{"compound": "Hg2CdZnSeS3", "space_group": "Cm", "method": "r2SCAN meta-GGA", "heat of formation [eV atom⁻¹]": -0.5}
{"compound": "CsNO3 (cesium nitrate)", "space_group": "Pmmn", "method": "r2SCAN+rVV10", "heat of formation [eV atom⁻¹]": -1.1, "experiment": "CsNO3 (P31): formation enthalpy = -121.14 kcal/mol (298 K)"}
{"compound": "PbHg10TcTe4S8", "space_group": "P1", "method": "r2SCAN+rVV10", "heat of formation [eV atom⁻¹]": -0.1}
{"compound": "LiCuGa2O4", "space_group": "Pc", "method": "HSE06 hybrid DFT", "heat of formation [eV atom⁻¹]": -1.7}
{"compound": "SnGeTeS", "space_group": "R3m", "method": "r2SCAN meta-GGA", "heat of formation [eV atom⁻¹]": -0.2}
{"compound": "Sr20Ge11", "space_group": "Amm2", "method": "r2SCAN meta-GGA", "heat of formation [eV atom⁻¹]": -0.6}
{"compound": "TeO3 (tellurium trioxide)", "space_group": "Pnma", "method": "r2SCAN+rVV10", "heat of formation [eV atom⁻¹]": -1.0, "experiment": "TeO3 (R-3c): formation enthalpy = -348 kJ/mol (298 K)"}
{"compound": "OsIr3", "space_group": "Pm-3m", "method": "r2SCAN+rVV10", "heat of formation [eV atom⁻¹]": 0.0}
{"compound": "zinc tantalum niobium oxide ZnTaNbO6", "space_group": "C2/m", "method": "r2SCAN0", "heat of formation [eV atom⁻¹]": -2.8}
{"compound": "Nb3Cu2Bi2 intermetallic", "space_group": "P4/mmm", "method": "r2SCAN meta-GGA", "heat of formation [eV atom⁻¹]": 0.1}
{"compound": "BaNiCu4 intermetallic", "space_group": "P-6m2", "method": "r2SCAN meta-GGA", "heat of formation [eV atom⁻¹]": 0.0}
{"compound": "tantalum boride Ta3B4", "space_group": "Immm", "method": "r2SCAN meta-GGA", "heat of formation [eV atom⁻¹]": -0.8}
{"compound": "K3Y2(AsO4)3", "space_group": "Ia-3d", "method": "HSE06 hybrid DFT", "heat of formation [eV atom⁻¹]": -2.2}
{"compound": "AuGaO2", "space_group": "R-3m", "method": "HSE06 hybrid DFT", "heat of formation [eV atom⁻¹]": -1.2}
{"compound": "Cd2NbSbO7", "space_group": "Imma", "method": "r2SCAN meta-GGA", "heat of formation [eV atom⁻¹]": -2.0}
{"compound": "HfAu", "space_group": "P4/nmm", "method": "GGA-PBEsol", "heat of formation [eV atom⁻¹]": -0.6}
{"compound": "Hg2GaSn intermetallic", "space_group": "I-42d", "method": "r2SCAN+rVV10", "heat of formation [eV atom⁻¹]": 0.1}
{"compound": "Sc3Mg6ReAg8Sn9", "space_group": "Imm2", "method": "r2SCAN meta-GGA", "heat of formation [eV atom⁻¹]": -0.2}
{"compound": "BeCd7Si8As12P4", "space_group": "P1", "method": "B3LYP", "heat of formation [eV atom⁻¹]": -0.2}
{"compound": "FeIrP6", "space_group": "C2/m", "method": "r2SCAN meta-GGA", "heat of formation [eV atom⁻¹]": -0.5}
{"compound": "Li4Ca4Si2S5", "space_group": "P-3m1", "method": "r2SCAN meta-GGA", "heat of formation [eV atom⁻¹]": -1.7}
{"compound": "barium gold silicide Ba2Au2Si", "space_group": "Cmcm", "method": "r2SCAN meta-GGA", "heat of formation [eV atom⁻¹]": -0.7}
{"compound": "CuSeO4 (copper selenate)", "space_group": "Pnma", "method": "r2SCAN+U+rVV10", "heat of formation [eV atom⁻¹]": -0.8, "experiment": "CuSeO4 (phase not stated): formation enthalpy = -480.33 kJ/mol (single crystal, 298 K, solution calorimetry)"}
{"compound": "palladium hydride Pd8H7", "space_group": "Fm-3m", "method": "r2SCAN meta-GGA", "heat of formation [eV atom⁻¹]": -0.1}
{"compound": "GaAlO3", "space_group": "Pna21", "method": "r2SCAN meta-GGA", "heat of formation [eV atom⁻¹]": -2.6}
{"compound": "hcp Ni", "space_group": "P63/mmc", "method": "OFR2", "heat of formation [eV atom⁻¹]": 0.0}
{"compound": "magnesium beryllium oxide Mg15BeO16", "space_group": "Cm", "method": "r2SCAN0", "heat of formation [eV atom⁻¹]": -3.0}
{"compound": "Fe2TiO4", "space_group": "C2/m", "method": "r2SCAN+U", "heat of formation [eV atom⁻¹]": -2.3, "experiment": "Fe2TiO4 (ulvospinel, Fd-3m): formation enthalpy = -1488.5 kJ/mol (298 K)"}
{"compound": "titanium niobium manganese silicide TiNbMn2Si2", "space_group": "Pmn21", "method": "r2SCAN meta-GGA", "heat of formation [eV atom⁻¹]": -0.6}
{"compound": "yttrium hafnium sulfide Y2HfS5", "space_group": "C2/m", "method": "r2SCAN meta-GGA", "heat of formation [eV atom⁻¹]": -2.1}
{"compound": "HoAsO4 (holmium arsenate)", "space_group": "I41/amd", "method": "HSE06 hybrid DFT", "heat of formation [eV atom⁻¹]": -2.5}
{"compound": "Mg4ZnO5", "space_group": "I4/m", "method": "r2SCAN meta-GGA", "heat of formation [eV atom⁻¹]": -2.7}